Simulation summary

HSE06 hybrid DFT gives a (111)-oriented Y₂Ni₆B surface [#225] (17.8 Å film) (remark: doubtful: the average over energy may be far from the value at the Fermi level itself, and can even change the other way) a density of states N(E) averaged over approximately E_F ± 0.2 eV of 0.417 states/eV per atom. SevenNet-l3i5+D3(BJ) (machine-learned potential) predicts that KAgF6 [R-3m] has an incompressibility of 26 GPa. HSE06 hybrid DFT gives KClF2 [R-3m] (remark: doubtful) a m_h* (harmonic average over directions) of 3.625 mₑ. AM05 gives Cd substituting for Zn in Mg5ZnO6 [R32] (1 in 4) (remark: doubtful: it includes the strain energy of another functional's geometry) an energy of substitution of 1.25 eV. HSE06 hybrid DFT gives Ca₄Ag₂AuBi [#166] an elastic stiffness c33 of 48.45 GPa, an elastic stiffness c44 of 19.32 GPa, a polycrystalline Poisson's ratio ν (Hill average) of 0.292, a polycrystalline longitudinal sound velocity of 3.189 km/s, a shear sound speed (polycrystalline) of 1.728 km/s and a Θ_D (elastic) of 191.8 K. r2SCAN+rVV10 predicts that a (110)-oriented B₂CS surface [#122] (10.2 Å film) has an EA of 4.38 eV. r2SCAN meta-GGA gives K₃Ag₂F₇ [#68] a density of states N(E) averaged over approximately E_F ± 0.4 eV of 0.254 states/eV per atom. r2SCAN meta-GGA gives neutral Vac_Ag (site 6 of 7) in AuAg₁₂Sn₃ [#38] (32-atom cell) a density of states N(E) averaged over approximately E_F ± 0.4 eV of 0.287 states/eV per atom. DFT (PBEsol) gives a (010)-oriented double perovskite Ca₂CrSbO₆ surface (8.3 Å film) a work function φ of 4.44 eV. DFT (PBEsol) gives P_S (site 2 of 3) in Hg₂Zn₄S₃Se₃ [#1] (1 in 6) a theoretical maximum gap around the Fermi energy of 0.558 eV and a theoretical gap between the highest occupied and lowest unoccupied levels of 0.000 eV. HSE06 hybrid DFT predicts that a (101)-oriented TaNb₂Mo₃ surface [#123] (9.1 Å film) has a work function φ of 3.66 eV. BLYP predicts that a (110)-oriented Nb₂MnPd surface [#123] (8.1 Å film) has a density of states N(E) averaged over approximately E_F ± 0.2 eV of 0.852 states/eV per atom. HSE06 hybrid DFT gives ordered ScSe₀.₅S₀.₅ [#194] a density of states N(E) averaged over approximately E_F ± 0.4 eV of 0.297 states/eV per atom. r2SCAN meta-GGA predicts that ZrTaRu [#107] has a unit-cell parameter a of 3.202 angstrom, a lattice constant c of 10.35 angstrom, a density ρ of 11.68 g/cm^3, an avg. NN distance r_NN of 2.765 angstrom and a smallest interatomic separation of 2.724 angstrom. DFT-LDA predicts that a neutral Cu interstitial in YScIn2N4 [C2/m] (32-atom cell, from the pure elements) (remark: doubtful: it includes the strain energy of another functional's geometry) has a formation enthalpy of 3.61 eV. PET-OMAD-S (machine-learned potential) predicts that a (100)-oriented ordered In₀.₂Ga₀.₈As₀.₈Sb₀.₂ surface [#44] (4.1 Å film) has a γ_surf of 0.50 J/m2.